DFT results

[r2SCAN+U] trigonal MnCaTeO6 in P-31c, trigonal: enthalpy of formation = -2.05 eV/atom
[r2SCAN] orthorhombic NiNbGe in Pnma, orthorhombic: absorption cross section per unit volume of a small sphere in water from 400 to 700 nm = 12 μm²/μm³, absorption cross section per unit volume of a small sphere in water from 700 to 1350 nm = 4.5 μm²/μm³
[HSE06] monoclinic PtFeCa2O6 in C2/m, monoclinic: theoretical bandgap = 0.38 eV
[r2SCAN] hexagonal Hf3InN2 in P63/mmc, hexagonal: L* = 82, CIELAB a* = -1, CIELAB b* (+ yellow, − blue) = 9, C* (CIELAB color) = 9